Computed values

Crystal & Space group & System & Method & Remark & Result \\
\hline
tantalum arsenide & P6_3/mmc & - & HSE06 & - & theoretical band gap Eg 0.00 eV \\
WPt5 & Cmmm & (100) surface, film thickness 5.8 Å & PBEsol & - & electronic DOS in a window of about ±0.2 eV centered on the Fermi energy 1.049 states/eV per atom \\
MoMn2B4 & Immm & (100) surface, film thickness 6.0 Å & r2SCAN & - & theoretical band gap Eg 0.00 eV \\
BaCaAu2As2 & P-3m1 & neutral Au vacancy, pure-element reservoirs, 24-atom supercell & r²SCAN+SOC & doubtful & formation energy E_f 0.78 eV \\
Hf2Nb2TaTi3C8 & P1 & - & r2SCAN & - & average volume per atom 11.1 Å^3/atom \\
TaIr3 & R-3m & - & LDA & - & electronic DOS in a window of about ±0.4 eV centered on the Fermi energy 0.417 states/eV per atom \\
BaLa2RuO6 & R-3 & neutral Ba-on-La antisite defect, pure-element reservoirs, 40-atom supercell & r2SCAN & - & formation energy E_f 1.88 eV \\
In4GaAs5 & I-4 & (100) surface, film thickness 19.0 Å & HSEsol & - & ionisation energy 4.97 eV \\